Computed values

[HSE06] NaYCl4 in P2/c: calculated VBM–CBM gap = 6.04 eV